{"compound": "In-P hydrolysis step in acidic wet etching of InP (modeled by the In(OH)2(H2O)-PH2 cluster) with aqueous H3O⁺", "system": "no further explicit solvent waters, etchant at 1 M, hydrolysis pathway", "method": "LC-ωPBE-D3(BJ)/SMD//B3LYP-D4", "remark": "this method missed its lab check; the metal has fewer neighbors than in many solids, so may react far more easily than its film; the metal may hold too few waters; with so few waters the barrier may be far off; ωB97M-V's barriers on metals are below measured ones", "Gibbs energy barrier at 25 °C (largest rise from the reactants or any minimum reached first) [kJ/mol]": 98.0, "log10 of the Eyring rate per bond in s⁻¹ (25 °C, 1 mol/L of etchant)": -4.4}
{"compound": "an O vacancy with added H near the interface of amorphous HfO2 on amorphous Al2O3", "system": "1.9 Å into the amorphous HfO2 from interface 1", "method": "TASK", "remark": "one site in one model; the passivant doesn't stay bonded at the defect; a nearby site is lower; a lower state of another sort isn't counted; includes a wider rearrangement of the stack; the same calculation in HSE06 missed its lab check", "transition level above valence band of amorphous HfO2 (+3/+1) [eV]": 2.19}
{"compound": "substitutional C at a Si site of the coincidence interface joining Si-terminated NiSi2(111) to O-terminated alpha-quartz SiO2(0001)", "system": "solute coverage 1 atom per 0.88 nm², 7:4 coincidence cell, 19.1° rotation, SiO2 strained 2.4% and 2.4%", "method": "PBEsol", "remark": "the same calculation in r2SCAN missed its lab check; an idealized interface, with no sites tried inside the SiO2; the partner has distorted; may depend strongly on the coverage; the conductor would break within itself first; the bare oxygen-rich face may have a lower form", "Rice-Wang change in the work of separation per solute atom (negative if embrittling) (solute on the NiSi2 fracture surface) [eV]": -0.12}
{"compound": "tetragonal (P42/nmc) Hf0.5Zr0.5O2:K with K at a cation-site fraction of 6.25% and compensating V_O at an O-site fraction of 4.69%", "system": "cell and ions relaxed to zero stress, single Hf15Zr15K2O61 SQS cell", "method": "HSE06", "remark": "not checked against measurements; the tetragonal cell is distorted, and is tetragonal only on average", "shortest edge of the pseudocubic cell [Å]": 5.118, "middle edge of the pseudocubic cell [Å]": 5.121, "longest edge of the pseudocubic cell [Å]": 5.164}
{"compound": "zinc-blende AlAs", "space_group": "F-43m", "system": "Be on Al's site next to interstitial H, charge 0, C3v symmetry", "method": "PBEsol at r2SCAN's lattice", "bond length H-As (at the defect, 64-site cell, one k-point) [Å]": 1.559, "bond length Be-H (at the defect, 64-site cell, one k-point) [Å]": 1.726}
{"compound": "reaction Ti(N(CH3)2)2Cl2* + H* → Ti(N(CH3)2)2Cl* + HCl* on Si-terminated C49-TiSi2(021) (axes a < c < b)", "method": "harmonic transition-state theory on optB88-vdW//rev-vdW-DF2", "remark": "the same calculation in rev-vdW-DF2 missed its lab check on barriers", "log10 of the forward rate constant in s⁻¹ (200 °C, per site at unit coverages)": -3.3, "log10 of the forward rate constant in s⁻¹ (300 °C, per site at unit coverages)": -0.5, "log10 of the forward rate constant in s⁻¹ (400 °C, per site at unit coverages)": 1.5, "log10 of the backward rate constant in s⁻¹ (300 °C, per site at unit coverages)": 9.2}
{"compound": "In-Ga-Zn oxide (amorphous, 4:2:3 metal atomic ratio)", "system": "O atom (bonded to 3 In and 1 Zn; 3.63 Å from the defect) at an O vacancy with one H 2.2 Å away (charge -1; as H on metal; the missing O was bonded to 2 In and 2 Ga; the metals nearest to the vacant site are In at 1.5 Å, Zn at 1.7 Å, In at 2.3 Å, Ga at 2.8 Å and Ga at 3.7 Å)", "method": "LAK on r2SCAN geometries", "remark": "such values missed their lab check; a learned potential made the glass; metals trap two of the electrons, and in HSE06 such forms are almost never as stable as charge +1", "quadrupole coupling C_Q of ¹⁷O [MHz]": 2.21}
{"compound": "hydroxylated α-cristobalite SiO2(101) (single silanols, 4.9 OH/nm²)", "system": "band of the O-C stretch of CH3 bonded to O (mixed with the Hf-O stretch of O bonded to C and Hf; the highest in wavenumber of 3 such; one mode per cell) at the reacting site before the step O-Hf(OMe)3* → O-HfH(OMe)2* + H2C=O (earlier: Hf(OMe)4 monomer binds at O-H and loses OMe as MeOH), in-plane cell area of 1.6 nm²", "method": "r2SCAN+rVV10", "remark": "such values missed their lab check in r2SCAN+rVV10", "harmonic wavenumber [cm-1]": 1207, "harmonic wavenumber with D in place of H [cm-1]": 1204}